Crystal & Method & Remark & Result \\
\hline
trigonal CaMg$_2$N$_2$(10$\bar{1}$1) contacted by cubic ScAl$_3$(110) & r2SCAN+rVV10 with HSE06 band edges & this method failed a lab check: a barrier's change between two metals on one substrate & n-type SBH 1.10 eV; p-type SBH 2.21 eV \\
NbSi$_2$/AlP(001) interface & r2SCAN with HSE06 band edges & this method failed a lab check: a barrier's change between two contacts on one III–V crystal; this method failed a lab check: a barrier's change between two nitrides or other such compounds on Si or Ge & n-type SBH 0.715 eV; p-type SBH 1.54 eV \\
monolayer WSTe stacked on monolayer GeSe & HSE06 with r2SCAN's spin-orbit shift & - & theoretical E$_g$(GeSe) 1.82 eV; theoretical E$_g$(WSTe) 1.65 eV \\
hexagonal BeO(0001)A on top of trigonal BaMg$_2$Sb$_2$(0001), fit 2 & r2SCAN+rVV10 with HSE06 band edges & - & valence band lineup (BeO measured from BaMg$_2$Sb$_2$) -4.81 eV; conduction band lineup (BeO measured from BaMg$_2$Sb$_2$) 3.62 eV \\
Pm-3m Sc3InN(110) on Fm-3m TiC(100), fit 2 & r2SCAN+rVV10 & - & ideal work of separation (W$_{sep}$) 1.89 J/m²; shortest interatomic distance across the interface 2.19 angstrom; contact potential difference Φ(Sc$_3$InN) − Φ(TiC) -1.86 eV \\
orthorhombic Ca$_2$Ge(001) with a fcc Cu(100) overlayer & r2SCAN+rVV10 & this method failed a lab check: work of separation & ideal work of separation (W$_{sep}$) 1.86 J/m² \\
monolayer α-In$_2$Se$_3$ (tetrahedral In down) in contact with Rh(100) & r2SCAN+rVV10 with HSE06 band edges & the sheet didn't stay whole; this method failed a lab check: a barrier's change between two contacts, against spectra & n-type SBH 0.0741 eV; p-type SBH 1.46 eV \\
Fm-3m Cu(110) on P63/mmc MnAs(10-11), fit 3 & r2SCAN+rVV10 & - & ideal work of separation (W$_{sep}$) 2.23 J/m²; shortest interatomic distance across the interface 2.36 angstrom; contact potential difference Φ(Cu) − Φ(MnAs) 0.816 eV \\
vacancy-ordered double perovskite Cs$_2$ZrCl$_6$(111) with a fcc Pt(111) overlayer & r2SCAN+rVV10 & - & shortest interatomic distance across the interface 3.09 angstrom; interfacial dipole 1.18 eV \\
cubic Si(111) on top of β-TeO$_3$(10$\bar{1}$1) & r2SCAN+rVV10 with HSE06 band edges & - & valence band lineup (Si measured from TeO$_3$) 2.49 eV; conduction band lineup (Si measured from TeO$_3$) 0.455 eV \\
Pt/CdS(10$\bar{1}$0) interface & r2SCAN meta-GGA & - & γ$_{int}$ 0.748 J/m² \\
ilmenite-type MgTiO$_3$(10$\bar{1}$4)–Au(001) interface & r2SCAN+rVV10 with HSE06 band edges & - & n-type SBH 1.70 eV \\
I4/mmm Ca4As2O(001) on R-3m BaGeF6(10-10) & r2SCAN+rVV10 with HSE06 band edges & - & valence band lineup (Ca$_4$As$_2$O measured from BaGeF$_6$) 7.11 eV; conduction band lineup (Ca$_4$As$_2$O measured from BaGeF$_6$) 0.419 eV \\
P63/mmc PtSn(10-10) on P213 ZrOS(110) & r2SCAN+rVV10 & - & shortest interatomic distance across the interface 2.23 angstrom; interfacial dipole 0.0513 eV \\
CoSn electrode on amorphous ZrO$_2$ & r2SCAN with HSE06 band edges & a learned potential made the glass; doubtful & p-type SBH 3.61 eV \\
trigonal SnS$_2$(0001) with a cubic InAs(100) overlayer & r2SCAN+rVV10 & - & ideal work of separation (W$_{sep}$) 0.275 J/m²; shortest interatomic distance across the interface 2.85 angstrom; interfacial dipole -0.347 eV \\
Pmn21 AgCu2PS4(010) on P4mm PbTiO3(100) & r2SCAN+rVV10 & - & ideal work of separation (W$_{sep}$) 0.555 J/m²; shortest interatomic distance across the interface 1.97 angstrom; interfacial dipole 0.394 eV \\
P4/mmm FePd(100) on R-3m Ba3P2O8(01-15), fit 2 & r2SCAN+rVV10 with HSE06 band edges & this method failed a lab check: a barrier's change between two metals on one substrate & n-type SBH 2.23 eV; p-type SBH 4.83 eV \\
tetragonal FeF$_2$(101) with a tetragonal MgF$_2$(101) overlayer & r2SCAN+rVV10 & - & ideal work of separation (W$_{sep}$) 1.69 J/m²; shortest interatomic distance across the interface 1.98 angstrom; interfacial dipole -0.111 eV \\
trigonal Tm$_2$O$_2$S(01$\bar{1}$1) on top of cubic Y$_2$O$_3$(110) & r2SCAN+rVV10 with HSE06 band edges & 4f levels left out & valence band lineup (Tm$_2$O$_2$S measured from Y$_2$O$_3$) 1.75 eV; conduction band lineup (Tm$_2$O$_2$S measured from Y$_2$O$_3$) 0.203 eV \\
monolayer MgAl$_2$S$_4$ stacked on monolayer WSi$_2$N$_4$ & r2SCAN+rVV10 with HSE06 band edges & this method failed a lab check: barrier for holes & valence band lineup (WSi$_2$N$_4$ measured from MgAl$_2$S$_4$) 0.268 eV \\
monoclinic CuNbO$_3$(110) with a cubic GaSb(110) overlayer & r2SCAN+rVV10 & - & ideal work of separation (W$_{sep}$) 0.728 J/m²; shortest interatomic distance across the interface 1.92 angstrom; interfacial dipole -0.684 eV \\
R3m KNO3(11-20) on Fm-3m GeTe(100) & r2SCAN+rVV10 & - & ideal work of separation (W$_{sep}$) 0.234 J/m²; shortest interatomic distance across the interface 2.84 angstrom; interfacial dipole -0.278 eV \\
orthorhombic CaTiO$_3$(010) contacted by cubic Ir(100) & r2SCAN+rVV10 with HSE06 band edges & this method failed a lab check: a barrier's change between two metals on one substrate & n-type SBH 0.790 eV; p-type SBH 3.14 eV \\